Simulation summary

Task: estimate the DFT-PBEsol result for IrIn2O6 (001) [Pnnm] (d_slab = 13.1 Å).
Answer: surface energy 1.33 J/m²

Task: estimate the TM result for IrRhZnSn (110) [F-43m] (d_slab = 11.0 Å) (remark: doubtful: it includes the strain energy of another functional's geometry).
Answer: surface energy 1.62 J/m²